DFT results

When the recoil ejection of H from the surface of initially clean asymmetric-dimer Si(100)-p(2×2) with H added to a coverage of 8.5 × 10¹⁴ atoms/cm² (kick along the outward normal to the H atom, which has 1 H-Si bond to the surface and is outermost, 1.18 nm² cell at 0 K) is calculated with r²SCAN molecular dynamics (remark: this method missed its lab check on differences between elements' cohesive energies), the threshold recoil energy is 3.61 eV and the ratio of the recoil energy threshold to the removal energy with atoms held fixed is 1.03.

When the recoil ejection of AlF2 from the surface of fluorinated α-Al2O3(0001), with 15.3 bridging F per nm², then modified (O replaced by 2 F: 1.5 per nm²) (kick along the outward normal to the group AlF2 as a whole, which has 3 Al-F bonds to the surface and whose Al lies 1.10 Å below the highest atom, 1.37 nm² cell at 0 K) is calculated with r²SCAN molecular dynamics (remark: not checked against measurements; the fragment may still share charge with the slab where its flight was stopped; the threshold for a recoil of one of its atoms alone could be quite different), the threshold recoil energy is 11.2 eV and the ratio of the recoil energy threshold to the removal energy with atoms held fixed is 1.30.